{"formula": "single H atom inserted into amorphous Ru70Ta30", "case": "in one cell, at the most stable site, with nearby atoms Ru 1.87, Ru 2.07, Ru 2.08, Ru 2.09, Ta 2.23, Ta 2.68 Å away", "xc": "DFT-r2SCAN", "remark": "a learned potential made the glass", "net Bader charge of the hydrogen atom [e]": -0.26, "approx. partial volume V_H [Å3]": 1.7, "largest single-atom displacement in the host matrix (species: Ru) [Å]": 0.07}
{"formula": "zinc blende InP", "case": "Be_In–O_P center, charge +2, atom: O with 1 Be at 1.50 Å and 1 P at 1.61 Å, part of the defect", "xc": "HSE06 ΔSCF on r2SCAN geometries", "remark": "such values missed their lab check; one k-point can split like atoms by about 0.3 eV", "O 1s core-level binding energy shift relative to substitutional O on the P site in charge state +1 [eV]": 0.70}